Computed values

r2SCAN+SOC run on C5H11F3N2 (P-1) finished: valence-band spin splitting = 0.00 meV, coefficient α of the SOC-induced valence-band spin splitting = 0.00 eV Å, CB spin splitting = 0.00 meV, coefficient α of the linear-in-k spin splitting in the conduction band = 0.00 eV Å